Computed values

Calculations on the (10-11) facet of In2NbTa2Se6 [R32, #155] (15.2 Å thick film) with DFT-HSE06 yield a workfunction of 4.2 eV. With DFT-PBEsol, we obtain for the (100) facet of GeSiCSn [Pmm2, #25] (16.2 Å thick film) a workfunction of 4.7 eV. Calculations on the (110) facet of Ga2CoIr [P4/mmm, #123] (6.3 Å thick film) with HISS (remark: doubtful) yield a workfunction of 4.9 eV. With HSEsol, we obtain for the (11-20) surface of RhCoPt2 [R-3m] (4.0 Å film) (remark: doubtful) a workfunction of 4.5 eV. With optB86b-vdW, we obtain for the (001) surface of MgRuO4 [P2/c] (5.0 Å film) a workfunction of 5.8 eV. With DFT (LDA), we obtain for the (001) facet of YPo [Fm-3m, #225] (9.4 Å thick film) (remark: doubtful) a workfunction of 3.3 eV. Calculations on the (10-10) facet of Pt5Mo [P-62m, #189] (16.6 Å thick film) with DFT-PBEsol yield a workfunction of 5.4 eV. With DFT-PBEsol, we obtain for the (10-10) facet of SnHgCa [P63mc, #186] (4.2 Å thick film) a workfunction of 3.7 eV. Calculations on the (0001) facet of cobalt [P6/mmm, #191] (5.6 Å thick film) with DFT (LDA) yield a workfunction of 4.7 eV. In the lab, Co (P63/mmc) shows a work function of 5.2 eV (single crystal, (0001) face, angle-resolved photoemission). Calculations on the (11-20) facet of SnNi2Sb [P-6m2, #187] (5.9 Å thick film) with r2SCAN+rVV10 yield a workfunction of 4.6 eV. Calculations on the (110) facet of Co2ZrMg [Fm-3m, #225] (6.5 Å thick film) with DFT-PBEsol yield a workfunction of 4.2 eV. Calculations on the (10-10) surface of La3IrSn3Ge2 [P-62m] (13.2 Å film) with DFT-r2SCAN (remark: doubtful: the cells may differ in a second way, such as a distortion that only some of them made, so their differences needn't come from the stated change) yield a workfunction of 2.6 eV. With optB88-vdW, we obtain for the (11-20) surface of SrMg2Pt [R3m] (11.5 Å film) a workfunction of 3.3 eV. Calculations on the (110) facet of Ag2Y3La [P4/mmm, #123] (10.1 Å thick film) with vdW-DF3-opt1 yield a workfunction of 3.3 eV. With BEEF-vdW, we obtain for the (110) facet of CrGeO4 [I41md, #109] (8.8 Å thick film) a workfunction of 7.0 eV. With DFT-HSE06, we obtain for the (10-10) surface of Hf2Mn3Ga [P63/mmc] (4.2 Å film) a workfunction of 4.2 eV.